Calculated properties

Crystal & Space group & Case & Functional & Result \\
\hline
C14 Fe$_{2}$Ta & - & - & RPBE & DOS within ~0.4 eV of E$_{F}$ 1.273 states/eV per atom; spin polarisation of the electronic states near the Fermi level -10.95 %; largest local magnetic moment (spin contribution) 1.421 Bohr magnetons \\
Fe$_{3}$MnLa$_{4}$Si$_{4}$ & P$\bar{4}$m2 & +3% biaxial strain in the (110) plane & DFT (PBEsol) & DOS within ~0.4 eV of E$_{F}$ 0.954 states/eV per atom; spin polarisation of the electronic states near the Fermi level -17.66 %; largest local magnetic moment (spin contribution) 1.308 Bohr magnetons; strain energy E$_{s}$ 15.12 meV/atom; mean in-plane stress σ$_{∥}$ (positive = tensile) 3.895 GPa \\